DFT results

1. tetragonal perovskite RbTaO3 (space group P4mm): PBE transverse speed of sound in a polycrystal 2.942 km/s, elastic Debye temperature 402.6 K